Calculated properties

OH-terminated α-cristobalite SiO₂(101), 4.9 single SiOH/nm², reaction O-WCl4* + N2H4 → O-WCl3(NHNH2)* + HCl (co-reactant's ligand exchange; following O-H* + WCl5 → O-WCl4* + HCl; the grafted W is bonded to one O and one OH of the surface), periodic surface cell, 1.63 nm² | r²SCAN+rVV10 (remark: the saddle may be that of another motion) | lower bound on the transition state's imaginary frequency: 314 cm-1
(101̄0)-oriented AlN with one Al–NH₂ bond per surface Al and one N–H bond per surface N, etch step *Al + *NH2 + HCl(g) + H2O(g) → *Al-Cl + H2O(g) + NH3(g) (HCl turning NH2 into NH3, with H2O as the proton's relay), supercell cross-section 0.93 nm² | r²SCAN+rVV10 (remark: the saddle covers only a later part of the step; so low a frequency is only rough) | lower bound on the transition state's imaginary frequency: 126 cm-1
F-terminated Ge(110) (one F per surface Ge atom), etch step (*Ge)(*GeF)GeF2 + HF(g) → (*Ge)GeF3 + *GeHF (HF breaking the Ge-Ge chain bond; once the site has reacted with 1 F2), supercell cross-section 1.36 nm² | r²SCAN+rVV10 (remark: so low a frequency is only rough) | lower bound on the transition state's imaginary frequency: 119 cm-1
bare β-Si3N4(0001), reaction ZrCp(NMe2)3 → Zr(C5H5)(NMe2)2* + NMe2* (dissociative adsorption), 1.50 nm² cell | r²SCAN+rVV10 (remark: so low a frequency is only rough) | lower bound on the transition state's imaginary frequency: 89 cm-1